{"compound": "HfFeGe", "space_group": "I4/mmm", "method": "SevenNet-0 (machine-learned potential)", "remark": "without LO-TO splitting", "highest zone-center phonon frequency [cm⁻¹]": 251}
{"compound": "ordered WGe0.5Si1.5", "space_group": "#11", "method": "PET-OMAD-S (machine-learned potential)", "remark": "without LO-TO splitting", "highest zone-center phonon frequency [cm⁻¹]": 405}
{"compound": "K2CuIrH6", "space_group": "#164", "method": "PBEsol", "remark": "without LO-TO splitting", "highest zone-center phonon frequency [cm⁻¹]": 1955}
{"compound": "Hf2AlC MAX phase", "space_group": "#194", "method": "PET-MAD-S 1.6 (machine-learned potential)", "remark": "without LO-TO splitting", "highest zone-center phonon frequency [cm⁻¹]": 603}
{"compound": "CaScAuTe3", "space_group": "#11", "method": "PBEsol", "remark": "without LO-TO splitting", "highest zone-center phonon frequency [cm⁻¹]": 238}
{"compound": "Co4PdNi", "space_group": "#187", "method": "EAM (force field)", "remark": "without LO-TO splitting", "highest zone-center phonon frequency [cm⁻¹]": 307}
{"compound": "Fe2Co2Pd", "space_group": "#139", "method": "r2SCAN", "remark": "without LO-TO splitting", "highest zone-center phonon frequency [cm⁻¹]": 300}
{"compound": "CuSnSb", "space_group": "P3m1", "method": "r2SCAN", "remark": "without LO-TO splitting", "highest zone-center phonon frequency [cm⁻¹]": 194}
{"compound": "Ca3Ir2Ge4", "space_group": "#12", "method": "PBEsol", "remark": "without LO-TO splitting", "highest zone-center phonon frequency [cm⁻¹]": 257}
{"compound": "TiRuRhAl", "space_group": "#216", "method": "PBEsol", "remark": "without LO-TO splitting", "highest zone-center phonon frequency [cm⁻¹]": 324}
{"compound": "MgZr4Rh5", "space_group": "P4/mmm", "method": "PBEsol", "remark": "without LO-TO splitting", "highest zone-center phonon frequency [cm⁻¹]": 318}
{"compound": "MoRh4Pt4", "space_group": "#139", "method": "PBEsol", "remark": "without LO-TO splitting", "highest zone-center phonon frequency [cm⁻¹]": 214}
{"compound": "CrMn2Co", "space_group": "#123", "method": "PBEsol", "remark": "doubtful; without LO-TO splitting", "highest zone-center phonon frequency [cm⁻¹]": 308}
{"compound": "CdGaSbTe", "space_group": "#160", "method": "PET-OMAD-S (machine-learned potential)", "remark": "without LO-TO splitting", "highest zone-center phonon frequency [cm⁻¹]": 204}
{"compound": "Ga2Ti2O7", "space_group": "#14", "method": "PBEsol", "remark": "without LO-TO splitting", "highest zone-center phonon frequency [cm⁻¹]": 994}
{"compound": "BeZnTe2", "space_group": "#156", "method": "MACE-MPA-0 (machine-learned potential)", "remark": "without LO-TO splitting", "highest zone-center phonon frequency [cm⁻¹]": 462}
{"compound": "ordered Ga0.8Al0.2P0.6As0.4", "space_group": "#160", "method": "MACE-MPA-0 (machine-learned potential)", "remark": "without LO-TO splitting", "highest zone-center phonon frequency [cm⁻¹]": 402}
{"compound": "NbRu2Fe", "space_group": "P4/mmm", "method": "SevenNet-l3i5 (machine-learned potential)", "remark": "without LO-TO splitting", "highest zone-center phonon frequency [cm⁻¹]": 284}
{"compound": "RhPdZnGa", "space_group": "#99", "method": "SevenNet-l3i5 (machine-learned potential)", "remark": "without LO-TO splitting", "highest zone-center phonon frequency [cm⁻¹]": 200}
{"compound": "Ir7Rh2", "space_group": "#162", "method": "PET-MAD-S 1.6 (machine-learned potential)", "remark": "without LO-TO splitting", "highest zone-center phonon frequency [cm⁻¹]": 195}
{"compound": "Fe6PdNi5", "space_group": "#65", "method": "r2SCAN", "remark": "without LO-TO splitting", "highest zone-center phonon frequency [cm⁻¹]": 295}
{"compound": "Mg2MnSe3", "space_group": "#44", "method": "PBEsol", "remark": "not the ground state; without LO-TO splitting", "highest zone-center phonon frequency [cm⁻¹]": 283}
{"compound": "SrLaAu3", "space_group": "#63", "method": "PET-MAD-S 1.6 (machine-learned potential)", "remark": "without LO-TO splitting", "highest zone-center phonon frequency [cm⁻¹]": 136}
{"compound": "Sn3S4Se2", "space_group": "#146", "method": "MACE-MPA-0+D3(BJ) (machine-learned potential)", "remark": "without LO-TO splitting", "highest zone-center phonon frequency [cm⁻¹]": 308}
{"compound": "CaAuAs", "space_group": "P63mc", "method": "PBEsol", "remark": "without LO-TO splitting", "highest zone-center phonon frequency [cm⁻¹]": 211}
{"compound": "SrCaRhGa", "space_group": "#160", "method": "PET-OMAD-S (machine-learned potential)", "remark": "without LO-TO splitting", "highest zone-center phonon frequency [cm⁻¹]": 237}
{"compound": "CaFePN", "space_group": "#129", "method": "MACE-MPA-0 (machine-learned potential)", "remark": "without LO-TO splitting", "highest zone-center phonon frequency [cm⁻¹]": 1009}
{"compound": "Ti2PdN", "space_group": "#194", "method": "PBEsol", "remark": "without LO-TO splitting", "highest zone-center phonon frequency [cm⁻¹]": 602}
{"compound": "Co2PtNi8", "space_group": "C2/m", "method": "EAM (force field)", "remark": "without LO-TO splitting", "highest zone-center phonon frequency [cm⁻¹]": 302}
{"compound": "MoCo2", "space_group": "#194", "method": "MACE-MPA-0 (machine-learned potential)", "remark": "without LO-TO splitting", "highest zone-center phonon frequency [cm⁻¹]": 306}
{"compound": "Ti2GeO6", "space_group": "#136", "method": "rigid-ion Morse (force field)", "remark": "without LO-TO splitting", "highest zone-center phonon frequency [cm⁻¹]": 913}
{"compound": "Pb4SnSeTe4", "space_group": "R-3m", "method": "PBEsol", "remark": "without LO-TO splitting", "highest zone-center phonon frequency [cm⁻¹]": 134}